Crystal  System  Method  Remark  Result
reaction Ni(CH2CHCH)* → Ni* + CH2CHCH* on Ni-terminated δ-Ni2Si(100) (axes b < a < c) precovered with 8.6 SiCl per nm²  A = 1.05 nm²  harmonic transition-state theory on RPBE//rev-vdW-DF2  the layer rearranges into a lower form than its reference; the surface itself rearranges; the layer rearranges into a higher form than its reference, and a lower one may exist; the layer has a lower arrangement that the search missed; the barrier may be far too high, as the path may not begin at the reactant's lowest pose; the saddle has no imaginary mode on a rigid slab  log10(k_rev/s⁻¹) at 300 °C, per site at unit coverages 6.6
HCOOH* → COOH* + H* on Ru(0001) at an hfac precoverage of 1.3 nm⁻²  1.59 nm² cell, hfac: hexafluoroacetylacetonate  harmonic transition-state theory on rev-vdW-DF2  this method missed its lab check on clean surfaces' barriers  log10(k_rev/s⁻¹) at 300 °C, per site at unit coverages 4.9
the reaction Ir(cod)(Cp)* → Ir(cyclo[CCH2CH2CHCHCH2CH2CH])(Cp)* + H* on Ir(111)  cod: 1,5-cyclooctadiene  harmonic transition-state theory on r2SCAN+rVV10//rev-vdW-DF2  the same calculation in rev-vdW-DF2 missed its lab check on barriers; an adsorbate's ring lies on the surface, and has nearly left its metal  log10(k_rev/s⁻¹) at 300 °C, per site at unit coverages -14.0
elementary step *BBr → *B + *Br on Mo(111)  -  harmonic transition-state theory on RPBE//rev-vdW-DF2  no saddle, as the path falls straight to the products; a reactant or product has no intact minimum  log10(k_rev/s⁻¹) at 300 °C, per site at unit coverages -31.6
H loss from SiHCl3* to give SiCl3* and H* on the Si-terminated (10-12) facet of TaSi2 already carrying 7.9 Si adatoms per nm²  A = 1.53 nm²  harmonic transition-state theory on RPBE//rev-vdW-DF2  -  log10(k_rev/s⁻¹) at 300 °C, per site at unit coverages 3.0; common logarithm of the reaction probability per molecule striking the surface from the gas at 300 °C -15.4
cleavage of SiH3Cl* into SiH3* and Cl* on the (111) face of Ni/Si-terminated NiSi predosed with 0.6 iPr-dad per square nanometre  1.54 nm² cell, iPr-dad: 1,4-diisopropyl-1,4-diazabutadiene  harmonic transition-state theory on r2SCAN+rVV10//rev-vdW-DF2  the same calculation in rev-vdW-DF2 missed its lab check on clean surfaces' barriers; the saddle is mainly another motion than the bond's breaking; further bonds break past the saddle  log10(k_rev/s⁻¹) at 300 °C, per site at unit coverages -3.2; log10 of the reactive sticking probability at 300 °C, assuming no blocking by the layer -1.4
the reaction AlH(CH3)2Cl* → AlH(CH3)2* + Cl* on Al-terminated NiAl(100)  -  harmonic transition-state theory on r2SCAN+rVV10//rev-vdW-DF2  the same calculation in rev-vdW-DF2 missed its lab check on barriers  log10(k_rev/s⁻¹) at 300 °C, per site at unit coverages 8.4
Si2H6(a) → SiH3SiH2(a) + H(a) on Si-terminated Mo3Si(110) predosed to a coverage of 5.9 I atoms/nm²  A = 1.35 nm²  harmonic transition-state theory on optB88-vdW//rev-vdW-DF2  the same calculation in rev-vdW-DF2 missed its lab check on clean surfaces' barriers; getting through the layer probably has a higher barrier  log10(k_rev/s⁻¹) at 300 °C, per site at unit coverages 10.8; log10 of the reactive sticking probability at 300 °C, assuming no blocking by the layer -6.7